Relaxed structures from a DFT study of interstitial Co in GaAl3P4 (P-43m)

They can include metastable forms and reference structures, such as a clean host or a free molecule. Learned potentials proposed many of the starting structures, and made any amorphous part.

A periodic cell (Al18CoGa6P24, charge +3, atomic moments summing to 3.1 μB), relaxed in r2SCAN:
49
Lattice="-5.4726 -5.4726 5.4726 -5.4726 5.4726 5.4726 -5.4726 0 -10.9453" pbc="T T T"
P -6.82 1.345 -6.867
Al -8.205 -2.623 -5.475
Ga -5.467 0.001 -5.463
Al -8.209 2.621 -5.475
P -9.563 -4.138 -4.125
P -6.817 -1.365 -4.086
P -9.598 1.344 -4.08
Al -10.909 2.786 -2.772
Al -10.981 -2.688 -2.71
Al -8.18 0.009 -2.735
Al -2.761 -0.002 -2.744
Al -5.42 2.69 -2.691
P -6.823 -4.094 -1.354
P -9.536 -1.387 -1.394
P -4.104 -1.364 -1.374
P -12.327 1.337 -1.355
P -6.84 1.375 -1.366
P -15.033 -1.345 -1.342
P -9.586 4.084 -1.34
Al -8.189 -2.737 0.014
Co -13.678 0.007 -0.001
Ga -10.79 0.01 -0.003
Ga -5.471 -0.014 -0.005
Ga -0.153 0.003 -0.013
Al -8.179 2.736 0.011
P -9.581 -4.096 1.348
P -12.328 -1.345 1.336
P -6.836 -1.364 1.367
P -1.409 -1.384 1.389
P -9.543 1.387 1.391
P -4.103 1.374 1.36
P -6.836 4.126 1.38
Al -5.482 -2.74 2.716
Al -8.181 -0.002 2.737
Al -2.765 0.01 2.731
Al -10.933 2.733 2.749
Al -5.521 2.688 2.685
Al -13.674 -0.002 2.847
P -6.872 -4.085 4.075
P -4.125 -1.369 4.083
P -9.579 -1.346 4.089
P -6.835 1.377 4.119
Al -8.235 -2.737 5.455
Ga -10.945 -0.014 5.469
Ga -5.474 0 5.455
Al -8.226 2.735 5.453
P -6.831 -1.386 6.805
P -9.592 1.377 6.82
Al -8.215 -0.002 8.092

A periodic cell (Al18CoGa6P24, charge -1), relaxed in r2SCAN:
49
Lattice="-5.4726 -5.4726 5.4726 -5.4726 5.4726 5.4726 -5.4726 0 -10.9453" pbc="T T T"
Al -8.173 -0.026 -8.224
P -9.542 -1.397 -6.858
P -6.801 1.352 -6.875
Al -8.183 -2.767 -5.463
Ga -10.917 -0.028 -5.499
Ga -5.439 -0.033 -5.515
Al -8.173 2.703 -5.494
P -9.566 -4.148 -4.16
P -12.272 -1.4 -4.122
P -6.807 -1.391 -4.137
P -9.546 1.334 -4.131
Al -10.87 -2.771 -2.771
Co -8.197 -2.828 -2.767
Al -8.181 -0.06 -2.768
Al -13.639 -0.021 -2.76
Al -2.722 -0.022 -2.771
Al -10.909 2.705 -2.76
Al -5.449 2.703 -2.77
P -15.008 -1.408 -1.407
P -9.549 -1.394 -1.393
P -4.087 -1.397 -1.405
P -6.817 1.334 -1.402
P -12.286 1.352 -1.389
P -9.536 4.085 -1.413
Al -8.18 -2.77 -0.063
Ga -10.922 -0.03 -0.023
Ga -5.447 -0.026 -0.031
Al -8.19 2.704 -0.038
P -9.549 -4.126 1.329
P -6.817 -1.399 1.329
P -4.068 1.338 1.343
P -9.56 1.352 1.344
P -12.294 -1.391 1.351
P -6.826 4.061 1.351
Al -5.443 -2.754 2.709
Al -13.65 0.015 2.701
Al -8.188 -0.027 2.693
Al -10.96 2.704 2.715
Al -5.443 2.699 2.709
P -6.817 -4.129 4.066
P -9.54 -1.408 4.07
P -12.269 1.327 4.099
P -6.822 1.338 4.073
Al -8.169 -2.763 5.45
Al -8.194 2.709 5.44
Ga -5.454 5.423 5.433
Ga -10.914 -0.05 5.456
P -9.547 1.343 6.822
P -6.822 4.062 6.819

A periodic cell (Al18CoGa6P24, atomic moments summing to 1.1 μB), relaxed in r2SCAN:
49
Lattice="-5.4726 -5.4726 5.4726 -5.4726 5.4726 5.4726 -5.4726 0 -10.9453" pbc="T T T"
P -6.856 1.368 -6.836
Al -8.217 -2.741 -5.501
Ga -5.464 0.001 -5.501
Al -8.211 2.737 -5.459
P -9.591 -4.106 -4.135
P -12.312 -1.37 -4.097
P -6.843 -1.368 -4.13
P -9.577 1.363 -4.098
P -4.115 1.365 -4.105
Al -10.955 -2.76 -2.74
Co -8.189 -2.745 -2.743
Al -5.486 -2.715 -2.727
Al -8.184 0.008 -2.738
Al -2.743 0.005 -2.74
Al -10.946 2.734 -2.74
Al -5.48 2.734 -2.737
P -9.574 -1.375 -1.388
P -4.101 -1.364 -1.367
P -12.308 1.359 -1.375
P -6.836 1.372 -1.357
P -9.575 4.095 -1.374
Al -8.199 -2.745 0.022
Ga -10.957 0.004 0.016
Ga -5.472 -0.006 0.001
Al -8.216 2.734 0.002
P -12.323 -1.359 1.384
P -6.846 -1.36 1.375
P -1.372 -1.369 1.371
P -9.589 1.376 1.381
P -4.105 1.368 1.368
P -6.848 4.102 1.37
Al -5.477 -2.735 2.737
Al -13.701 0.019 2.741
Al -8.212 0.01 2.738
Al -2.741 0.001 2.737
Al -5.475 2.73 2.734
P -6.851 -4.099 4.098
P -9.564 -1.383 4.093
P -4.114 -1.362 4.101
P -12.306 1.361 4.13
P -6.844 1.372 4.108
P -4.096 4.089 4.096
Ga -5.488 5.448 5.444
Al -8.204 -2.738 5.48
Ga -10.913 -0.037 5.483
Ga -5.476 -0.001 5.477
Al -8.213 2.738 5.474
P -9.577 1.372 6.846
Al -8.21 -0.001 8.209

A periodic cell (Al18CoGa6P24, charge +2, atomic moments summing to 2.6 μB), relaxed in r2SCAN with forces of up to 0.11 eV/Å left:
49
Lattice="-5.4726 -5.4726 5.4726 -5.4726 5.4726 5.4726 -5.4726 0 -10.9453" pbc="T T T"
P -6.841 -1.355 -9.566
P -6.868 1.353 -6.816
Al -8.221 -2.724 -5.542
Ga -5.42 0.03 -5.523
Al -8.232 2.736 -5.469
P -9.593 -4.091 -4.094
P -6.832 -1.38 -4.104
P -9.597 1.366 -4.113
P -4.122 1.356 -4.085
Al -8.191 0.076 -2.754
Al -10.955 2.735 -2.753
Al -11.044 -2.752 -2.745
Co -8.204 -2.751 -2.729
Al -2.728 -0.005 -2.735
Al -5.475 2.739 -2.722
P -6.839 -4.097 -1.367
P -9.574 -1.377 -1.379
P -4.088 -1.359 -1.355
P -12.315 1.37 -1.378
P -6.827 1.37 -1.355
P -9.586 4.073 -1.366
Ga -11.003 0.029 0.032
Ga -5.466 -0.005 0.006
Al -8.192 2.736 0.003
Al -8.21 -2.739 0.084
P -9.567 1.352 1.346
P -12.318 -1.388 1.368
P -6.837 -1.355 1.379
P -4.113 1.364 1.371
P -6.836 4.12 1.356
Al -5.482 -2.744 2.733
Al -13.688 -0.068 2.742
Al -8.204 0.006 2.744
Al -2.752 0.001 2.732
Al -10.859 2.744 2.734
Al -5.479 2.729 2.729
P -6.852 -4.092 4.105
P -9.555 -1.384 4.091
P -4.127 -1.364 4.091
P -6.844 1.373 4.102
P -4.101 4.095 4.092
Ga -5.528 5.417 5.402
Al -8.215 -2.747 5.49
Ga -10.851 -0.048 5.516
Ga -5.486 -0.001 5.461
Al -8.195 2.738 5.471
P -6.857 -1.35 6.837
P -9.562 1.389 6.849
Al -8.22 0.001 8.212

A periodic cell (Al18CoGa6P24, charge +4, atomic moments summing to 3.7 μB), relaxed in r2SCAN:
49
Lattice="-5.4726 -5.4726 5.4726 -5.4726 5.4726 5.4726 -5.4726 0 -10.9453" pbc="T T T"
P -6.845 -1.356 -9.559
P -6.886 1.343 -6.821
Al -8.221 -2.755 -5.596
Ga -5.4 0.069 -5.547
Al -8.238 2.741 -5.476
P -9.55 -4.084 -4.072
P -6.87 -1.403 -4.08
P -4.127 1.345 -4.068
P -9.602 1.366 -4.127
Al -10.949 2.739 -2.761
Al -11.078 -2.753 -2.75
Co -8.209 -2.708 -2.738
Al -2.722 -0.005 -2.718
Al -8.21 0.123 -2.738
Al -5.473 2.739 -2.712
P -6.873 -4.083 -1.4
P -15.04 -1.356 -1.372
P -9.552 -1.41 -1.392
P -12.296 1.345 -1.405
P -9.595 4.068 -1.353
P -4.093 -1.355 -1.347
P -6.822 1.367 -1.344
Ga -5.461 -0.001 0.014
Al -8.185 2.742 0.004
Al -8.197 -2.755 0.123
Ga -11.014 0.065 0.067
P -9.535 1.345 1.35
P -12.299 -1.405 1.352
P -6.822 -1.355 1.378
P -4.114 1.378 1.368
P -6.853 4.118 1.371
Al -5.473 -2.747 2.736
Al -13.683 -0.113 2.734
Al -2.765 -0.001 2.715
Al -10.818 2.721 2.744
Al -5.475 2.735 2.735
Al -8.183 -0.001 2.757
P -6.851 -4.074 4.108
P -9.574 -1.358 4.086
P -4.127 -1.355 4.095
P -6.835 1.379 4.104
Ga -5.573 5.398 5.379
Al -8.235 -2.739 5.479
Ga -5.49 0 5.456
Al -8.187 2.734 5.467
Ga -10.845 -0.076 5.563
P -6.856 -1.354 6.82
P -9.571 1.399 6.838
Al -8.228 -0.005 8.188

A periodic cell (Al18CoGa6P24, charge +2, atomic moments summing to 2.5 μB), relaxed in r2SCAN with forces of up to 0.11 eV/Å left:
49
Lattice="-5.4726 -5.4726 5.4726 -5.4726 5.4726 5.4726 -5.4726 0 -10.9453" pbc="T T T"
P -6.844 -1.358 -9.563
Al -8.25 0.036 -8.151
P -9.578 -1.372 -6.817
P -6.813 1.355 -6.829
P -9.569 4.094 -6.82
Al -8.106 2.749 -5.456
Co -10.925 2.759 -5.453
Ga -10.974 -5.349 -5.43
Al -8.205 -2.713 -5.431
Ga -10.967 -0.081 -5.436
Ga -5.449 0.014 -5.431
P -9.557 -4.086 -4.069
P -6.833 -1.349 -4.09
P -9.584 1.398 -4.08
P -12.336 -1.382 -4.05
Al -10.926 -2.725 -2.701
Al -5.483 -2.726 -2.714
Al -8.149 -0.015 -2.681
Al -2.749 0.015 -2.724
Al -13.652 0.055 -2.731
Al -10.934 2.745 -2.617
P -9.574 -1.34 -1.354
P -4.126 -1.34 -1.362
P -6.836 1.406 -1.351
P -6.843 -4.081 -1.345
P -12.324 1.376 -1.315
P -9.561 4.132 -1.335
Al -8.208 -2.716 0.018
Ga -10.928 0.008 0.033
Ga -5.494 0.01 0.007
Al -8.208 2.749 0.02
P -9.568 -4.075 1.391
P -12.299 -1.343 1.406
P -6.842 -1.345 1.389
P -9.577 1.401 1.39
P -4.1 1.361 1.368
P -6.856 4.127 1.382
Al -8.25 -0.01 2.712
Al -5.468 2.753 2.667
Al -10.926 -2.715 2.758
Al -5.493 -2.713 2.755
Al -13.669 0.015 2.771
P -6.863 -4.078 4.109
P -9.57 -1.339 4.136
P -6.846 1.4 4.147
Al -8.221 -2.718 5.487
Ga -10.962 0.016 5.483
Al -8.317 2.746 5.486
P -9.605 1.369 6.885

A periodic cell (Al18CoGa6P24, charge +1, atomic moments summing to 1.9 μB), relaxed in r2SCAN with forces of up to 0.13 eV/Å left:
49
Lattice="-5.4726 -5.4726 5.4726 -5.4726 5.4726 5.4726 -5.4726 0 -10.9453" pbc="T T T"
P -6.825 -1.36 -9.569
Al -8.188 -0.003 -8.186
P -6.824 1.373 -6.83
Al -8.198 -2.746 -5.451
Ga -5.461 -0.003 -5.463
Al -8.166 2.76 -5.463
Ga -10.914 -5.453 -5.448
Ga -10.852 0.074 -5.382
P -9.544 -4.107 -4.081
P -12.285 -1.38 -4.108
P -6.833 -1.363 -4.095
P -9.52 1.416 -4.052
P -4.089 1.36 -4.098
Al -10.906 -2.75 -2.723
Al -5.462 -2.715 -2.723
Al -13.652 -0.01 -2.725
Al -8.174 -0.002 -2.708
Al -2.718 0.022 -2.73
Al -10.935 2.762 -2.708
P -15.028 -1.362 -1.353
P -9.549 -1.368 -1.353
P -4.077 -1.359 -1.357
P -12.302 1.372 -1.365
P -9.554 4.118 -1.356
P -6.814 1.376 -1.343
Al -8.197 -2.748 0.027
Ga -10.938 -0.007 -0.002
Ga -5.46 -0.008 0.017
Al -8.183 2.76 0.004
P -9.591 1.408 1.342
P -12.278 -1.364 1.398
P -6.827 -1.373 1.425
P -4.116 1.338 1.417
P -6.814 4.109 1.39
Al -10.905 -2.75 2.744
Al -5.376 -2.809 2.675
Al -8.254 0.073 2.687
Al -13.651 0.003 2.757
Al -5.453 2.744 2.76
P -6.817 -4.062 4.12
P -9.512 -1.375 4.114
Co -6.78 -1.377 4.12
P -4.108 -1.384 4.109
P -6.821 1.349 4.115
P -12.285 1.378 4.121
Ga -10.926 -0.009 5.473
Al -8.181 2.747 5.474
Al -8.246 -2.797 5.559
P -9.513 1.332 6.81

A periodic cell (Al18CoGa6P24, charge +1, atomic moments summing to 1.9 μB), relaxed in r2SCAN:
49
Lattice="-5.4726 -5.4726 5.4726 -5.4726 5.4726 5.4726 -5.4726 0 -10.9453" pbc="T T T"
Al -8.178 -0.023 -8.22
P -6.835 1.369 -6.869
Al -8.201 -2.74 -5.493
Ga -5.472 -0.008 -5.504
Al -8.195 2.732 -5.496
P -9.567 -4.107 -4.127
P -12.292 -1.365 -4.116
P -6.836 -1.364 -4.127
P -9.575 1.379 -4.136
Al -10.931 -2.745 -2.76
Al -13.664 -0.005 -2.751
Al -8.247 -0.02 -2.793
Al -10.944 2.728 -2.757
Al -2.756 0.017 -2.742
P -6.849 -4.097 -1.403
P -15.031 -1.366 -1.384
P -9.573 -1.373 -1.388
P -4.083 -1.394 -1.401
P -6.845 1.334 -1.406
P -12.308 1.368 -1.386
P -9.575 4.101 -1.4
Al -8.206 -2.734 -0.028
Ga -5.473 -0.068 -0.046
Ga -10.948 -0.01 -0.029
Al -8.249 2.723 -0.029
Co -5.492 2.774 -0.045
P -9.569 -4.109 1.336
P -9.585 1.356 1.346
P -4.088 1.381 1.348
P -12.311 -1.37 1.35
P -6.829 -1.389 1.351
P -6.849 4.095 1.359
Al -10.946 -2.749 2.678
Al -5.456 -2.741 2.724
Al -13.68 -0.005 2.709
Al -8.181 0.011 2.676
Al -10.948 2.735 2.704
Al -5.463 2.726 2.777
P -6.824 -4.119 4.076
P -9.551 -1.353 4.08
P -4.094 -1.37 4.081
P -6.847 1.346 4.093
Al -8.139 -2.731 5.449
Ga -10.929 0.074 5.439
Ga -5.457 -0.008 5.452
Al -8.195 2.729 5.46
P -9.556 1.369 6.835
P -6.829 4.097 6.814
Ga -10.93 -0.007 10.93

A periodic cell (Al18CoGa6P24, atomic moments summing to 1.1 μB), relaxed in r2SCAN with forces of up to 0.10 eV/Å left:
49
Lattice="-5.4726 -5.4726 5.4726 -5.4726 5.4726 5.4726 -5.4726 0 -10.9453" pbc="T T T"
P -6.841 1.359 -6.864
Al -8.188 -2.722 -5.518
Ga -5.408 0.037 -5.519
Al -8.2 2.733 -5.494
P -6.84 -1.326 -4.19
P -9.554 -4.063 -4.107
P -9.565 1.373 -4.121
Al -10.976 -2.725 -2.757
Al -5.493 -2.726 -2.757
Al -8.173 0.013 -2.752
Al -2.721 0.008 -2.759
Al -10.938 2.736 -2.764
Co -7.988 -2.557 -2.571
P -9.602 -1.376 -1.407
P -4.102 -1.364 -1.406
P -12.302 1.367 -1.398
P -6.824 1.38 -1.382
P -9.561 4.102 -1.407
Al -8.18 -2.72 -0.012
Ga -10.938 0.02 -0.009
Ga -5.452 0.012 -0.027
Al -8.198 2.749 -0.025
P -12.304 -1.367 1.338
P -6.832 -1.342 1.342
P -4.089 1.384 1.346
P -6.826 4.114 1.345
P -9.554 -4.085 1.359
P -9.57 1.388 1.351
Al -10.943 -2.727 2.713
Al -5.473 -2.717 2.705
Al -13.658 -0.001 2.709
Al -8.197 0.021 2.714
Al -2.732 0.001 2.71
Al -5.458 2.746 2.716
P -6.828 -4.091 4.073
P -9.557 -1.365 4.068
P -4.102 -1.365 4.071
P -12.316 1.317 4.124
P -6.829 1.383 4.083
Al -8.197 -2.731 5.441
Ga -5.453 0.011 5.447
Al -8.194 2.756 5.441
Ga -10.877 -0.005 5.483
P -6.84 -1.356 6.8
P -9.546 1.397 6.831
P -6.828 4.114 6.82
Al -8.191 0.002 8.186
P -9.559 -1.361 9.554
Ga -10.93 0.013 10.92

A periodic cell (Al18CoGa6P24, atomic moments summing to 1.2 μB), relaxed in r2SCAN with forces of up to 0.18 eV/Å left:
49
Lattice="-5.4726 -5.4726 5.4726 -5.4726 5.4726 5.4726 -5.4726 0 -10.9453" pbc="T T T"
P -6.824 -1.319 -9.567
Al -8.193 0.048 -8.188
Co -5.492 0.13 -8.162
P -9.555 -1.325 -6.823
P -6.836 1.414 -6.799
Al -8.188 -2.689 -5.461
Ga -10.927 0.037 -5.449
Ga -5.443 0.026 -5.427
Al -8.198 2.791 -5.446
P -9.551 -4.063 -4.097
P -12.293 -1.334 -4.08
P -6.829 -1.335 -4.082
P -9.561 1.417 -4.091
Al -10.929 -2.699 -2.705
Al -5.448 -2.693 -2.719
Al -13.655 0.042 -2.719
Al -8.198 0.048 -2.722
Al -2.719 0.045 -2.717
Al -10.932 2.78 -2.723
P -6.817 -4.057 -1.352
P -15.026 -1.328 -1.355
P -9.555 -1.328 -1.354
P -6.822 1.412 -1.359
P -9.552 4.143 -1.36
P -4.085 -1.32 -1.347
P -12.297 1.416 -1.349
Al -8.186 -2.691 0.01
Ga -10.924 0.043 0.011
Ga -5.456 0.047 0.02
Al -8.181 2.775 0.019
P -9.551 -4.054 1.383
P -12.296 -1.322 1.383
P -6.823 -1.32 1.39
P -9.558 1.413 1.383
P -4.087 1.415 1.39
P -6.824 4.152 1.387
Al -10.929 -2.69 2.748
Al -5.456 -2.688 2.759
Al -13.658 0.051 2.751
Al -8.189 0.05 2.756
Al -5.458 2.778 2.757
P -6.837 -4.047 4.124
P -9.56 -1.323 4.117
P -6.821 1.414 4.129
Ga -5.463 -5.428 5.46
Al -8.198 -2.685 5.498
Ga -10.925 0.044 5.49
Al -8.201 2.772 5.496
P -9.562 1.41 6.871

A periodic cell (Al18CoGa6P24, charge -1), relaxed in r2SCAN with forces of up to 0.11 eV/Å left:
49
Lattice="-5.4726 -5.4726 5.4726 -5.4726 5.4726 5.4726 -5.4726 0 -10.9453" pbc="T T T"
Al -8.186 -0.051 -8.181
P -9.563 -1.405 -6.804
P -6.809 1.337 -6.84
P -9.547 4.074 -6.823
Al -8.206 -2.791 -5.451
Ga -10.914 -0.001 -5.453
Ga -5.446 -0.026 -5.462
Al -8.166 2.708 -5.464
Ga -10.919 5.449 -5.454
Co -10.944 -3.013 -5.385
P -9.488 -4.163 -4.056
P -12.262 -1.398 -4.106
P -6.819 -1.404 -4.103
P -4.061 1.327 -4.094
P -9.53 1.35 -4.082
P -12.284 4.07 -4.087
Al -10.903 -2.799 -2.771
Al -13.637 -0.054 -2.728
Al -2.699 -0.057 -2.72
Al -8.178 -0.042 -2.724
Al -10.917 2.705 -2.72
Al -5.417 2.696 -2.716
P -9.552 -1.415 -1.373
P -4.082 -1.416 -1.354
P -12.288 1.335 -1.361
P -6.802 1.329 -1.358
P -9.547 4.058 -1.341
Al -8.173 -2.766 0.012
Ga -10.912 -0.04 -0.003
Ga -5.435 -0.034 0.026
Al -8.174 2.688 0.016
P -12.263 -1.413 1.388
P -6.802 -1.405 1.395
P -9.549 1.326 1.385
P -4.057 1.333 1.389
P -6.8 4.058 1.373
Al -10.929 2.698 2.744
Al -5.429 2.701 2.749
Al -5.448 -2.785 2.79
Al -13.651 -0.058 2.753
Al -8.177 -0.041 2.755
P -6.846 -4.147 4.078
P -9.528 -1.409 4.135
P -12.284 1.327 4.121
P -6.818 1.347 4.111
Al -8.133 -2.789 5.491
Ga -10.902 -0.028 5.491
Al -8.182 2.701 5.497
P -9.542 1.336 6.874

A periodic cell (Al18CoGa6P24, charge -1), relaxed in r2SCAN:
49
Lattice="-5.4726 -5.4726 5.4726 -5.4726 5.4726 5.4726 -5.4726 0 -10.9453" pbc="T T T"
Al -8.201 -0.003 -8.201
P -9.569 -1.38 -6.839
P -6.848 1.381 -6.836
Al -8.207 -2.78 -5.477
Ga -10.936 -0.005 -5.467
Ga -5.476 -0.004 -5.485
Al -8.207 2.778 -5.476
P -9.593 -4.095 -4.099
P -12.318 -1.361 -4.094
P -6.845 -1.378 -4.115
P -9.569 1.383 -4.115
P -4.101 1.363 -4.108
P -12.303 4.103 -4.099
Al -8.215 -0.001 -2.753
Al -10.949 -2.742 -2.74
Al -5.476 -2.732 -2.743
Al -13.681 0.001 -2.703
Al -2.729 0 -2.739
Al -10.939 2.729 -2.733
Al -5.477 2.736 -2.745
P -9.581 -1.368 -1.378
P -4.097 -1.371 -1.368
P -12.299 1.374 -1.385
P -6.846 1.363 -1.372
P -9.568 4.114 -1.386
Al -8.215 -2.741 -0.015
Ga -16.403 -0.002 -0.002
Co -13.669 -0.014 0.004
Ga -10.957 -0.003 -0.006
Ga -5.472 -0.002 -0.001
Al -8.214 2.744 -0.012
P -12.296 -1.377 1.379
P -6.849 -1.371 1.364
P -9.58 1.374 1.36
P -4.098 1.365 1.368
P -6.839 4.104 1.361
Al -5.47 -2.732 2.736
Al -13.681 0.003 2.689
Al -8.215 0.004 2.732
Al -5.468 2.736 2.742
P -6.837 -4.099 4.104
P -9.576 -1.369 4.103
P -12.318 1.368 4.085
P -6.843 1.362 4.106
P -4.116 4.099 4.087
Al -8.202 -2.729 5.478
Ga -10.945 0.01 5.468
Al -8.201 2.734 5.484
P -9.573 1.368 6.852

A periodic cell (Al18CoGa6P24, charge +2, atomic moments summing to 2.6 μB), relaxed in r2SCAN with forces of up to 0.17 eV/Å left:
49
Lattice="-5.4726 -5.4726 5.4726 -5.4726 5.4726 5.4726 -5.4726 0 -10.9453" pbc="T T T"
P -6.874 1.402 -6.835
Al -8.274 -2.722 -5.479
Ga -5.527 0.014 -5.487
Al -8.267 2.749 -5.482
P -9.621 -4.098 -4.121
P -6.872 -1.378 -4.12
P -9.64 1.387 -4.118
P -4.164 1.359 -4.09
Al -11.022 -2.759 -2.801
Al -8.251 0.015 -2.831
Al -11.001 2.753 -2.751
Al -5.554 -2.702 -2.688
Al -2.765 0.018 -2.734
P -6.89 -4.112 -1.367
P -9.629 -1.35 -1.371
P -4.126 -1.366 -1.38
P -12.381 1.403 -1.384
P -6.892 1.36 -1.373
P -9.642 4.121 -1.383
Al -8.259 -2.799 0.01
Ga -11.109 0.002 -0.021
Co -8.293 0.007 0.004
Ga -5.409 0.02 0
Ga -0.053 0.007 -0.01
Al -8.25 2.837 -0.007
P -12.386 -1.364 1.388
P -6.897 -1.335 1.373
P -1.416 -1.344 1.37
P -9.625 1.383 1.368
P -4.131 1.394 1.388
P -6.871 4.121 1.382
Al -10.967 -2.699 2.704
Al -13.751 0.021 2.735
Al -2.764 0.018 2.744
Al -5.512 2.75 2.747
Al -5.468 -2.752 2.771
Al -8.25 0.005 2.831
P -6.891 -4.075 4.096
P -9.647 -1.369 4.122
P -4.148 -1.335 4.103
P -6.884 1.402 4.117
P -4.153 4.117 4.106
Al -8.247 -2.722 5.476
Ga -10.988 0.019 5.49
Ga -5.528 0.009 5.468
Al -8.246 2.753 5.491
P -6.894 -1.342 6.841
P -9.617 1.382 6.838
Al -8.268 0.007 8.214

A periodic cell (Al18CoGa6P24, atomic moments summing to 1.1 μB), relaxed in r2SCAN with forces of up to 0.17 eV/Å left:
49
Lattice="-5.4726 -5.4726 5.4726 -5.4726 5.4726 5.4726 -5.4726 0 -10.9453" pbc="T T T"
P -6.846 1.387 -6.845
Al -8.2 -2.706 -5.516
Ga -10.935 0.034 -5.479
Ga -5.442 0.037 -5.496
Al -8.205 2.765 -5.484
P -9.565 -4.049 -4.121
P -6.863 -1.328 -4.144
P -9.559 1.397 -4.111
Al -13.663 0.027 -2.751
Al -2.732 0.043 -2.751
Al -10.933 2.763 -2.754
Al -10.959 -2.713 -2.74
Al -5.488 -2.7 -2.726
Al -8.178 0.059 -2.719
Co -8.142 -2.561 -2.631
P -9.619 -1.31 -1.401
P -4.102 -1.331 -1.389
P -12.3 1.394 -1.389
P -6.815 1.418 -1.364
P -9.565 4.129 -1.388
Al -8.182 -2.697 -0.044
Ga -10.962 0.048 0.022
Ga -5.461 0.033 -0.008
Al -8.205 2.77 -0.01
P -9.555 -4.057 1.344
P -6.843 -1.331 1.346
P -12.317 -1.344 1.366
P -1.363 -1.341 1.362
P -9.58 1.416 1.37
P -4.09 1.406 1.358
P -6.839 4.132 1.367
Al -10.933 -2.702 2.72
Al -5.474 -2.695 2.717
Al -13.676 0.038 2.725
Al -8.2 0.043 2.72
Al -2.733 0.028 2.726
Al -5.461 2.764 2.728
P -6.832 -4.068 4.086
P -9.56 -1.337 4.083
P -4.108 -1.335 4.086
P -12.283 1.35 4.111
P -6.832 1.402 4.095
Ga -5.469 -5.452 5.454
Al -8.198 -2.706 5.456
Ga -10.893 -0.002 5.505
Al -8.2 2.777 5.452
P -6.836 -1.342 6.822
P -9.554 1.417 6.839
P -9.561 -1.338 9.557

A periodic cell (Al18CoGa6P24, atomic moments summing to 1.2 μB), relaxed in r2SCAN:
49
Lattice="-5.4726 -5.4726 5.4726 -5.4726 5.4726 5.4726 -5.4726 0 -10.9453" pbc="T T T"
P -9.579 -1.382 -6.82
P -6.859 1.37 -6.845
Al -8.214 -2.753 -5.464
Ga -5.49 -0.005 -5.48
Al -8.224 2.736 -5.481
Ga -10.949 -0.012 -5.43
P -9.595 -4.114 -4.11
P -6.853 -1.37 -4.102
P -9.586 1.381 -4.098
P -4.124 1.366 -4.105
Al -10.961 -2.744 -2.744
Al -5.492 -2.744 -2.738
Al -8.227 -0.005 -2.742
Al -2.75 0 -2.743
Al -10.968 2.739 -2.737
Al -5.487 2.741 -2.742
P -6.855 -4.114 -1.37
P -9.596 -1.373 -1.381
P -4.107 -1.384 -1.38
P -12.329 1.364 -1.371
P -6.87 1.383 -1.383
P -9.592 4.1 -1.373
Ga -5.503 -0.011 -0.061
Al -8.238 -2.753 -0.015
Ga -10.956 -0.007 -0.003
Ga -0.021 -0.009 -0.008
Al -8.23 2.737 0.002
P -6.871 -1.374 1.337
P -12.333 -1.37 1.364
P -1.393 -1.371 1.369
P -9.594 1.369 1.367
P -4.126 1.355 1.351
P -6.859 4.098 1.367
Al -5.493 -2.729 2.732
Co -5.48 -0.068 2.747
Al -13.698 -0.004 2.733
Al -8.228 -0.004 2.726
Al -2.756 -0.001 2.74
Al -5.49 2.732 2.732
P -6.858 -4.106 4.097
P -9.585 -1.375 4.099
P -6.858 1.356 4.111
P -4.118 4.097 4.095
Al -8.224 -2.747 5.461
Ga -10.955 -0.009 5.471
Al -8.229 2.729 5.483
P -6.872 -1.382 6.844
P -9.595 1.368 6.843
Al -8.229 0.002 8.207

A periodic cell (Al18CoGa6P24, charge -1), relaxed in r2SCAN with forces of up to 0.10 eV/Å left:
49
Lattice="-5.4726 -5.4726 5.4726 -5.4726 5.4726 5.4726 -5.4726 0 -10.9453" pbc="T T T"
P -6.841 1.386 -6.842
Al -8.212 -2.712 -5.477
Ga -5.469 0.013 -5.465
Al -8.212 2.758 -5.478
P -9.578 -4.083 -4.107
P -6.844 -1.356 -4.096
P -9.579 1.386 -4.109
Al -10.947 -2.714 -2.739
Al -5.475 -2.696 -2.7
Al -8.205 0.021 -2.735
Al -2.741 0.046 -2.737
Al -10.948 2.76 -2.744
P -6.822 -4.093 -1.352
P -9.572 -1.355 -1.37
P -4.067 -1.337 -1.42
P -12.319 1.392 -1.379
P -6.838 1.383 -1.368
P -9.574 4.121 -1.372
Al -8.17 -2.7 -0.003
Co -5.455 -2.45 0.031
Ga -10.946 0.018 -0.004
Ga -5.47 0.004 0.013
Al -8.22 2.743 0.003
P -9.564 -4.075 1.344
P -12.315 -1.352 1.368
P -1.38 -1.351 1.365
P -6.892 -1.349 1.414
P -9.604 1.397 1.373
P -4.11 1.392 1.367
P -6.865 4.113 1.379
Al -10.936 -2.73 2.728
Al -5.473 -2.701 2.699
Al -13.669 0.036 2.747
Al -8.21 0.044 2.729
Al -2.743 0.022 2.729
Al -5.49 2.747 2.739
P -6.822 -4.076 4.092
P -9.563 -1.358 4.083
P -4.105 -1.351 4.092
P -6.862 1.4 4.122
Ga -5.482 -5.456 5.468
Al -8.207 -2.727 5.459
Ga -10.953 -0.037 5.466
Ga -5.483 0.018 5.458
Al -8.262 2.78 5.469
P -6.849 -1.351 6.836
P -9.61 1.374 6.812
Al -8.231 0.04 8.185
P -9.582 -1.349 9.568
